Simulation summary

r2SCAN meta-GGA run on Sr2Rh3Ir (01-12) surface (space group #166), terminated by half a plane of Rh over Sr finished: moment within spheres of topmost atoms (Ir) = 0.08 μB
r²SCAN+U run on SrFeF5 (010) surface (space group #14), terminated by half a plane of F over F finished: moment within spheres of topmost atoms (Fe) = 3.93 μB
r2SCAN meta-GGA run on Ba3IrO7 (space group P4/mbm), (301) surface, ending in 2 O over Ba finished: moment within spheres of topmost atoms (Ir) = 0.65 μB
r2SCAN meta-GGA run on SrCu2(BO3)2 (112) surface (space group #140), terminated by O (out of 3 O) over B, 2 O, Cu, 2 O (out of 3 O) and Sr2Cu2B2O2 finished: moment within spheres of topmost atoms (Cu) = 0.04 μB
r2SCAN meta-GGA run on Gd2Au5Al10Si2 (105) surface (space group #139), terminated by Gd over Al finished: moment within spheres of topmost atoms (Gd) = 7.12 μB
r2SCAN meta-GGA run on NiPt3 (101) surface (space group #139), terminated by half a plane of Ni over Pt finished: moment within spheres of topmost atoms (Ni) = 1.13 μB, moment within spheres of topmost atoms (Pt) = 0.23 μB
r2SCAN meta-GGA run on BaFe2P2 (103) surface (space group #139), terminated by Fe over P finished: moment within spheres of topmost atoms (Fe) = 2.78 μB
r2SCAN meta-GGA run on L12 FePt3 (space group Pm-3m), (110) surface, ending in half a plane of FePt over 2 Pt finished: moment within spheres of topmost atoms (Fe) = 3.59 μB
r²SCAN+U run on MnFeO(BO3) (space group #62), (110) surface plane, terminated by half a plane of O over B finished: moment within spheres of topmost atoms (Fe) = 3.36 μB, moment within spheres of topmost atoms (Mn) = 3.98 μB, moment within spheres of topmost atoms (O) = 0.05 μB
r²SCAN+U run on Na14Mn2O9 (10-10) surface (space group #147), terminated by Na over NaO finished: moment within spheres of topmost atoms (Mn) = 3.81 μB
r2SCAN meta-GGA run on TaCo2B (001) surface (space group #14), terminated by Ta over B finished: moment within spheres of topmost atoms (Co) = 1.41 μB
r2SCAN meta-GGA run on Ca2IrO4 (110) surface (space group #65), terminated by half a plane of Ca over O finished: moment within spheres of topmost atoms (Ir) = 0.45 μB